Crystal, Space group, Functional, Remark, Result
SrTiF₆, "R3̄m, #166", SOGGA, -, "average ε∞ 2.624; n_avg (long-wavelength limit, mean over directions) 1.620; Δn (ne − no) 0.045"
BaSeS, "Cc, #9", DFT (PBEsol), doubtful, "average ε∞ 6.902; n_avg (long-wavelength limit, mean over directions) 2.627"
Na₅LiO₆, "R32, #155", DFT (PBEsol), -, "average ε∞ 2.660; n_avg (long-wavelength limit, mean over directions) 1.631"
Cs₂HfBr₂Cl₃I, "Fmm2, #42", DFT (PBEsol), -, "average ε∞ 3.348; n_avg (long-wavelength limit, mean over directions) 1.830"
NaAg₂PS₄, "I4̄2m, #121", DFT (PBEsol), -, "average ε∞ 6.174; n_avg (long-wavelength limit, mean over directions) 2.485"
BeZn₃S₂Se₂, "R3m, #160", SG4, -, "average ε∞ 6.434; n_avg (long-wavelength limit, mean over directions) 2.537"